Compound & Symmetry & Method & n_max at 633 nm \\
\hline
BaLaNb2O3N3 & Pc & r2SCAN with the gap of HSE06, with independent particles & 2.84 \\